Simulation summary

According to r2SCAN on HSE06 geometries, a pair made of magnesium substituting for silicon and antisite carbon on the silicon sublattice (Mg_Si–C_Si) in 4H-SiC (4H polytype, charge 0, spin 1, on the hexagonal site of Si and the quasi-cubic site of Si, about C1 symmetry, nucleus: Si with 4 C at 1.85 to 1.88 Å, 1.85 Å from the atom with the most spin) (remark: the ground state is unsure; the isotropic part lacks core polarization) has an isotropic ²⁹Si hyperfine parameter A_iso of 27.5 MHz and a ²⁹Si anisotropic HFCC A_aniso (A∥ = A_iso + 2A_aniso) of 0.43 MHz.